Computed values

| Formula | Space group | Functional | Remark | Excess enthalpy over a mechanical mixture of F-43m InSb and F-43m GaSb [meV atom⁻¹] |
|---|---|---|---|---|
| cubic InGa3Sb4 | P-43m, no. 215 | revTPSS | - | 14.17 |
| cubic In3GaSb4 | P-43m, no. 215 | LDA (VWN) | doubtful: it includes the strain energy of another functional's geometry | 9.934 |